PET-OMat-S (machine-learned potential) predicts that RuCo2GeSi2 (Amm2) has a softest optical mode frequency at q = 0 (negative if unstable) of 100.0 1/cm.

vdW-DF3-opt2 predicts that RbLiHgSe2 (I-4m2) has an electron effective mass m* of 0.11 m0.